First-principles data

With r²SCAN, we obtain for CoTi2Ge2 (C2/m) an interband imaginary permittivity ε″ at 3 eV of 15 and an interband imaginary permittivity ε″ at 5 eV of 11.
Calculations on Au5Cu (Cmmm) with r²SCAN yield an interband imaginary permittivity ε″ at 3 eV of 7.4 and an interband imaginary permittivity ε″ at 5 eV of 4.6.